Calculated properties

Calculations on the reaction Ru(cod)(CO)3* → Ru(cyclo[CCH2CH2CHCHCH2CH2CH])(CO)3* + H* on Ru(0001) precovered with 7.5 O per nm² (1.59 nm² cell, cod: 1,5-cyclooctadiene) with harmonic transition-state theory on r2SCAN+rVV10//rev-vdW-DF2 (remark: the same calculation in rev-vdW-DF2 missed its lab check on clean surfaces' barriers; may be too fast, as any rise to the separated fragments isn't counted) yield a log10 of the reactive uptake coefficient at 300 °C, excluding site blocking by the layer of 0.0. Calculations on the reaction Ir(MeCp)(chd)* → Ir(MeCp)* + chd* on Ir(111) precovered with 1.2 (MeCp) per nm² (1.61 nm² cell, chd: 1,3-cyclohexadiene) with harmonic transition-state theory on rev-vdW-DF2 (remark: this method missed its lab check on clean surfaces' barriers; the path may rise further; any barrier to entering the layer is left out; only an estimate, as no saddle converged; may be too fast, as any rise to the separated fragments isn't counted) yield a log10 of the reactive uptake coefficient at 300 °C, excluding site blocking by the layer of -5.7. Calculations on CH3CH(CH3)OH* → CH3CH(CH3)O* + H* on Mo(110) precovered with 4.5 N(CH3)2/nm² (periodic surface cell of 1.12 square nanometres) with harmonic transition-state theory on rev-vdW-DF2 (remark: this method missed its lab check on clean surfaces' barriers; the layer rearranges into a higher form than its reference, and a lower one may exist; any barrier to entering the layer is left out; may be too fast, as any rise to the separated fragments isn't counted) yield a log10 of the reactive uptake coefficient at 300 °C, excluding site blocking by the layer of -4.9. Calculations on H transfer from adsorbed CH3CH2OH to the surface, leaving adsorbed CH3CH2O, on Rh(111) already bearing 1.9 MeCp ligands per square nanometer (periodic surface cell of 1.57 square nanometres) with harmonic transition-state theory on RPBE//rev-vdW-DF2 (remark: any barrier to entering the layer is left out) yield a log10 of the reactive uptake coefficient at 300 °C, excluding site blocking by the layer of -11.3.